DFT results

Formula & Symmetry & Theory & Result & observed \\
\hline
As4La2Sr3 & C2/m, No. 12 & DFT-r2SCAN & density 4.80 g/cm³; energy above competing phases 41 meV/atom; cohesive energy 4.28 eV/atom; states at Fermi level 0.03 per eV per atom & - \\
Pt2Si & I4/mmm, No. 139 & DFT-r2SCAN & density 14.99 g/cm³; cohesive energy 6.11 eV/atom; states at Fermi level 0.235 per eV per atom & density = 15.196 g/cm³ (α, ZrH2 type, at 34 at.% Si, X-ray density) \\
C11Co2NiTi11 & P4/mmm, No. 123 & DFT-r2SCAN & density 5.36 g/cm³; energy above competing phases 47 meV/atom; cohesive energy 6.79 eV/atom; states at Fermi level 0.28 per eV per atom & - \\
Al2Fe2Si3 & Fmm2, No. 42 & DFT-r2SCAN & density 4.58 g/cm³; energy above competing phases 262 meV/atom; cohesive energy 4.35 eV/atom; states at Fermi level 0.19 per eV per atom & - \\
LiHfPtGa & F-43m & DFT-r2SCAN & density 12.17 g/cm³; cohesive energy 5.02 eV/atom & - \\
CrNbO7Y & R3m, No. 160 & r2SCAN+rVV10 & density 3.62 g/cm³; energy above competing phases 210 meV/atom; cohesive energy 6.08 eV/atom & - \\
AlNiSb & P3m1, No. 156 & r2SCAN+rVV10 & density 6.35 g/cm³; energy above competing phases 28 meV/atom; cohesive energy 4.23 eV/atom; states at Fermi level 0.35 per eV per atom & - \\
GaO6SnTa & Pna2_1, No. 33 & r2SCAN+rVV10 & density 7.83 g/cm³; energy above competing phases 25 meV/atom; cohesive energy 6.01 eV/atom & - \\
Al16Co2Fe2MgNb3 & P4/mmm, No. 123 & DFT-r2SCAN & density 4.55 g/cm³; energy above competing phases 77 meV/atom; cohesive energy 4.38 eV/atom; states at Fermi level 0.23 per eV per atom & - \\
Al4Be2GeN8Si & P1, No. 1 & DFT-r2SCAN & density 3.66 g/cm³; energy above competing phases 22 meV/atom; cohesive energy 5.63 eV/atom & - \\
P4S10 & R3c, No. 161 & r2SCAN+rVV10 & density 1.94 g/cm³; energy above competing phases 17 meV/atom; cohesive energy 3.40 eV/atom & P4S10 (P-1): density = 2.09 g/cm³ (290 K) \\
Co5In11Ni2 & C2, No. 5 & DFT-r2SCAN & density 8.52 g/cm³; energy above competing phases 54 meV/atom; cohesive energy 3.32 eV/atom; states at Fermi level 0.44 per eV per atom & - \\
Fe4Mo3Si4 & Immm, No. 71 & DFT-r2SCAN & density 7.19 g/cm³; cohesive energy 5.08 eV/atom; states at Fermi level 0.455 per eV per atom & - \\
P5SiTi2V & Pmmn, No. 59 & r2SCAN+rVV10 & density 4.42 g/cm³; energy above competing phases 89 meV/atom; cohesive energy 4.92 eV/atom; states at Fermi level 0.30 per eV per atom & - \\
CrO6SrTi & P-1, No. 2 & DFT-r2SCAN & density 3.90 g/cm³; energy above competing phases 54 meV/atom; cohesive energy 5.76 eV/atom & - \\
CCuFe & P-1, No. 2 & DFT-r2SCAN & density 6.58 g/cm³; energy above competing phases 47 meV/atom; cohesive energy 5.34 eV/atom; states at Fermi level 0.38 per eV per atom & - \\